Ca2Cu2HfS5 in C2/m / r2SCAN meta-GGA / mean Bader basin volume (Ca) 13.5 Å³ / mean Bader basin volume (Cu) 12.7 Å³ / mean Bader basin volume (Hf) 12.2 Å³ / mean Bader basin volume (S) 25.7 Å³
orthorhombic Ag2 S1 Sn1 Te2 in Cmc21 / r2SCAN+rVV10 / mean Bader basin volume (Ag) 24.2 Å³ / mean Bader basin volume (Sn) 23.4 Å³ / mean Bader basin volume (Te) 38.8 Å³ / mean Bader basin volume (S) 27.8 Å³
monoclinic Bi1 Te1 Ti3 in P21/m / r2SCAN meta-GGA / mean Bader basin volume (Ti) 13.9 Å³ / mean Bader basin volume (Bi) 32.1 Å³ / mean Bader basin volume (Te) 34.9 Å³
tetragonal Ca2 Ga7 Pd1 in P-4m2 / r2SCAN meta-GGA / mean Bader basin volume (Ca) 14.5 Å³ / mean Bader basin volume (Pd) 22.5 Å³ / mean Bader basin volume (Ga) 20.2 Å³
CaRuIn4 in Pmma / r2SCAN meta-GGA / mean Bader basin volume (Ca) 15.5 Å³ / mean Bader basin volume (Ru) 22.0 Å³ / mean Bader basin volume (In) 25.5 Å³
monoclinic Cl2 Cs2 I4 Np1 in C2/m / r2SCAN+U / mean Bader basin volume (Cs) 41.7 Å³ / mean Bader basin volume (Np) 20.2 Å³ / mean Bader basin volume (I) 53.3 Å³ / mean Bader basin volume (Cl) 36.4 Å³
orthorhombic Se4 Sn2 U1 in Pbam / r2SCAN+rVV10 / mean Bader basin volume (U) 20.9 Å³ / mean Bader basin volume (Sn) 27.7 Å³ / mean Bader basin volume (Se) 34.1 Å³
rhombohedral Po1 Sn1 in R3m / r2SCAN+rVV10 / mean Bader basin volume (Sn) 28.5 Å³ / mean Bader basin volume (Po) 40.1 Å³
Mg2Au3In in P4/mmm / r2SCAN meta-GGA / mean Bader basin volume (Mg) 5.6 Å³ / mean Bader basin volume (Au) 27.0 Å³ / mean Bader basin volume (In) 18.3 Å³
monoclinic Ag5 Bi1 Te6 in C2/m / r2SCAN+rVV10 / mean Bader basin volume (Ag) 19.8 Å³ / mean Bader basin volume (Bi) 25.4 Å³ / mean Bader basin volume (Te) 30.7 Å³
tetragonal Ag3 Ba5 in I4/mcm / r2SCAN meta-GGA / mean Bader basin volume (Ba) 38.4 Å³ / mean Bader basin volume (Ag) 46.0 Å³
Rb2GaB5O10·4H2O in C2221 / r2SCAN meta-GGA / mean Bader basin volume (Rb) 26.1 Å³ / mean Bader basin volume (Ga) 8.8 Å³ / mean Bader basin volume (H) 2.0 Å³ / mean Bader basin volume (B) 1.6 Å³ / mean Bader basin volume (O) 18.1 Å³